r2SCAN+SOC predicts that a neutral Ag-on-Cl antisite (5-fold site) in CsAgCl3 (I4/mmm) (40-atom cell, from the pure elements) (remark: doubtful: it includes the strain energy of another functional's geometry) has an E_f of 1.3 eV.